With optB86b-vdW, we obtain for Sb$_2$S$_2$Te (#160) (remark: doubtful: it includes the strain energy of another functional's geometry) a formation energy from the elements of -0.3 eV/atom. Calculations on BeZnCdTe$_3$ (#9) with SCAN+rVV10 (remark: doubtful: it includes the strain energy of another functional's geometry) yield a formation energy from the elements of -0.4 eV/atom. With PBEsol, we obtain for GaSbTeO$_6$ (#149) a formation energy from the elements of -1.1 eV/atom. Calculations on MoSbF$_6$ (#148) with PBEsol yield a formation energy from the elements of -2.2 eV/atom. With PBEsol, we obtain for AcOH (#166) a formation energy from the elements of -2.2 eV/atom. Calculations on ordered AlP$_{0.6}$As$_{0.4}$ (#44) with r²SCAN yield a formation energy from the elements of -0.7 eV/atom. Calculations on Pb$_4$CoCuAg$_2$N$_2$ (#139) with LDA (remark: doubtful: it includes the strain energy of another functional's geometry) yield a formation energy from the elements of 0.3 eV/atom. Calculations on Y$_4$RuCo (#97) with r2SCAN+rVV10 yield a formation energy from the elements of -0.1 eV/atom. With r²SCAN, we obtain for ordered Mg$_2$Ta$_{0.5}$Nb$_{0.5}$N$_3$ (#5) a formation energy from the elements of -1.3 eV/atom. Calculations on AgCuIn$_2$Bi$_2$ (#22) with vdW-DF-C09 yield a formation energy from the elements of 0.1 eV/atom. With HSE06+D3(BJ), we obtain for ordered SbSe$_{0.5}$S$_{1.5}$ (#8) a formation energy from the elements of -0.3 eV/atom. With MACE-MPA-0 (machine-learned potential), we obtain for Ti$_4$Fe (#87) a formation energy from the elements of -0.1 eV/atom. With LDA, we obtain for Na2PbI4 (Cmmm) a formation energy from the elements of -1.3 eV/atom. Calculations on ordered Mg$_{0.4}$Cd$_{0.4}$Zn$_{0.2}$S (#119) with PBEsol yield a formation energy from the elements of -1.0 eV/atom. With r²SCAN, we obtain for ordered LaZnAs$_{0.75}$P$_{0.25}$ (#44) a formation energy from the elements of -1.0 eV/atom. With PBEsol, we obtain for LiYAuIn (F-43m) a formation energy from the elements of -0.7 eV/atom.